We ran r2SCAN+SOC on the (11-20) surface of La2YSc (R3m) (7.0 Å film) (remark: doubtful: it includes the strain energy of another functional's geometry) and found that its surface energy σ is 0.91 J m-2. When a neutral Sn vacancy in InSnBi (P3m1) (27-atom cell) is calculated with DFT-LDA, the density of states N(E) averaged over approximately E_F ± 0.4 eV is 0.523 states/eV per atom. When a 2D sheet of HfZrS₂Se₂ (Pm) (2-layer slab) is calculated with HISS, the calculated band gap is 1.75 eV. When RbLi₂AcBiSb (C2/m) is calculated with SevenNet-l3i5 (machine-learned potential), the modulus of rigidity (Hill average) is 8.44 GPa, the E_VRH is 21.65 GPa, the frequency of the highest optical mode at Γ in the computed cell is 300.8 cm^-1, the mixing enthalpy with respect to P3̄m1 RbLi₂AcBi₂ and P3̄m1 RbLi₂AcSb₂ is 3.013 meV/atom, the ν_H is 0.282 and the longitudinal acoustic velocity (polycrystalline average) is 2.283 km s⁻¹. When the (100) surface of SrAu₂Zn₂ (I4/mmm) (slab thickness = 4.2 Å) is calculated with optB86b-vdW (remark: doubtful: the k-mesh, or the interpolation on it, may be too coarse), the E_vac − E_F is 3.61 eV. When the point defect Zn_Ge in Ge₂N₂O (Cm) (1 in every 12 substituted) is calculated with PET-OMat-S (machine-learned potential), the ΔE_sub is 3.97 eV. When the (010) surface of Sc₅MoN₆ (C2/m) (slab thickness = 4.7 Å) is calculated with HSE12s (remark: doubtful), the E_vac − E_F is 2.33 eV. When the (010) surface of Cs₂Ge₃Te₅ (C2/m) (slab thickness = 4.3 Å) is calculated with r2SCAN meta-GGA, the ionisation energy is 4.40 eV.